First-principles data

Q: What does transition-state theory on optB88-vdW//r²SCAN+rVV10 (no better than guessing on published processes) give for the initial uptake of tricarbonyl(trimethylenemethane)ruthenium after the inhibitor butanethiol (100 Pa; a layer with a one-molecule gap in each cell wherever it stays) on disordered RuO2 layer on Ru(0001), with 3.8 OH per nm² (a model of ruthenium's native oxide) versus amorphous SiO2 with 4.1 OH per nm² (under 10 Pa of precursor) (remark: r2SCAN+rVV10 missed its lab check on sticking probabilities; first steps on ideal surfaces, not a film's selectivity; one patch of a glass that a learned potential made; the limits are for a further step that takes 1 s or no time; the reference surface relaxed to a lower form; the slab has a lower form; this approach missed its lab check on selectivity; uptake on oxidised Ru is rough)?
A: The lower bound of log10 of the oxidized-Ru-to-SiO2 uptake-rate ratio at 250 °C is -12.4, the lower bound of log10 of the oxidized-Ru-to-SiO2 uptake-rate ratio at 350 °C is -10.4, the log10 of the oxidized-Ru/SiO2 uptake rate ratio, upper limit, at 250 °C is -10.2 and the log10 of the oxidized-Ru/SiO2 uptake rate ratio, upper limit, at 350 °C is -6.4.